crystal  system  functional  remark  fragmentation energy at 0 K [eV]
gas-phase dissociation Zn(NEtMe)2⁺ → Zn(NEtMe) + NEtMe⁺ (rearranged)  -  ωB97M-V//ωB97X-D3(BJ)  not checked against measurements  1.05
InH(NiPr2) + H⁺ dissociation channel of isolated InH2(NiPr2)⁺  -  ωB97M-V//ωB97X-D3(BJ)  not checked against measurements  9.54
dissociation of BFBr2⁻ into BBr2 and F⁻ in the gas phase  -  ωB97M-V//ωB97X-D3(BJ)  not checked against measurements  4.18
Cl atom loss from gas-phase TaCl3(NH2)⁻ to give TaCl2(NH2)⁻  -  ωB97M-V//ωB97X-D3(BJ)  not checked against measurements; spin-contaminated; a ground state's spin is unsure  5.02
gas-phase dissociation Ru(allyl)Cl(CO)⁻ → Ru(allyl)(CO) + Cl⁻  -  ωB97M-V//ωB97X-D3(BJ)  not checked against measurements  2.02
the gas-phase dissociation Ir(Me-amd)(CO)2⁻ → Ir(CO)2 + Me-amd⁻  Me-amd: N,N'-dimethylacetamidinato  ωB97M-V//ωB97X-D3(BJ)  not checked against measurements  2.54
gas-phase dissociation Si(vinyl)Cl3⁺ → Si(vinyl)Cl2⁺ + Cl  -  ωB97M-V//ωB97X-D3(BJ)  not checked against measurements  1.70
fragmentation of gaseous CHFClBr⁺ to CFClBr⁺ and a neutral H atom  -  ωB97M-V//ωB97X-D3(BJ)  not checked against measurements  1.44